* chlorinated m-HfO2(-111) with 2.3 on-top Cl and 6.9 bridge-site Cl per nm², recoil ejection of Cl from the surface, 9.236 eV recoil of the topmost Cl atom (1 Cl-Hf bond to the surface) at 50° to the outward normal, random open azimuth, 1.31 nm² supercell, 0 K, one trajectory: r2SCAN molecular dynamics gain in potential energy (at 11.64 fs) 0.99 eV, gain in potential energy (at 25.7 fs) 2.32 eV, gain in potential energy (at 39.38 fs) 3.03 eV, gain in potential energy (at 55.43 fs) 3.45 eV, gain in potential energy (at 73.83 fs) 3.68 eV, gain in potential energy (at 94.5 fs) 3.84 eV
* Cl/Si(100) at a coverage of 10.2 atoms/nm² (starting from the clean p(2×2) buckled-dimer surface), one impact of a neutral 25 eV Kr atom, perpendicular incidence, target point 0.1 Å from the highest Si, line 1.85 Å from Cl lying 1.0 Å above the top and 0.10 Å from Si lying at the top, substrate at 0 K, depth zero at the host's highest atom and negative above it: r2SCAN molecular dynamics (remark: one trajectory, not a mean) gain in potential energy (at 665.1 fs) 8.56 eV, gain in potential energy (at 749.1 fs) 7.44 eV